Crystal & Space group & Theory & Result \\
\hline
Pb$_2$Rb$_2$Se$_6$U & C2/m & r2SCAN+rVV10 & electrons per atom (filled shells, Rb 4p) 6.0; band centre from the valence band top (filled shells, Rb 4p) -10.62 eV; electrons per atom (filled shells, Pb 6s) 1.9; band centre from the valence band top (filled shells, Pb 6s) -6.63 eV; electrons per atom (filled shells, Pb 6p) 1.6; electrons per atom (filled shells, U 6d) 2.9 \\
Sr9Ni7O21 & P1 & HSE06 & calculated band gap 2.58 eV \\
YIrSi & P2$_{1}$/c, No. 14 & r2SCAN & volume 18.6 Å³/atom \\
ordered Cd$_{0.25}$Zn$_{0.75}$O & P3m1, No. 156 & r2SCAN & field gradient Vzz (Cd) -1.41 ×10²¹ V/m²; field gradient's asymmetry (Cd) 0.00 \\
Na$_{3}$WO$_{3}$N & Pmn2$_{1}$, No. 31 & r2SCAN & mean electron mass 0.82 m_e \\
CaIn$_{4}$SnSe$_{8}$ & R3m, No. 160 & r2SCAN+rVV10 & bulk modulus 53 GPa \\
CsNaPuBr$_{6}$ & P-31c, No. 163 & r2SCAN+rVV10 & electron density of states mass 12 m_e; effective density of conduction states at 300 K 1e+21 per cm³; distance to the next conduction band of its spin 0.00 eV; distance to the conduction bottom of the other spin 1.13 eV; hole mass 5.6 m_e; hole density of states mass 3.9 m_e \\
RbHg$_{2}$S$_{2}$Br & P2$_{1}$/m, No. 11 & r2SCAN+rVV10 & field gradient Vzz (Rb) 2.07 ×10²¹ V/m²; field gradient's asymmetry (Rb) 0.28; quadrupole coupling size (Rb) 6.69 MHz; highest NQR line (Rb) 3.39 MHz; field gradient Vzz (Br) -3.51 ×10²¹ V/m²; field gradient's asymmetry (Br) 0.76 \\
Sr2Pb2HoCu3O8 & No. 123 & r2SCAN & net moment without 4f moments 0.00 μB per formula unit \\
NbVO$_{4}$ & P2/c, No. 13 & r2SCAN+U & calculated least direct gap 1.51 eV \\
Hg$_{3}$Tl & Pm-3m, No. 221 & r2SCAN & states at the Fermi level 0.29 per eV per atom \\
V$_{12}$Al$_{3}$C$_{8}$ & P6$_{3}$/mcm, No. 193 & r2SCAN & nearest neighbours (V–C) 1.96 Å; nearest neighbours (V–Al) 2.71 Å \\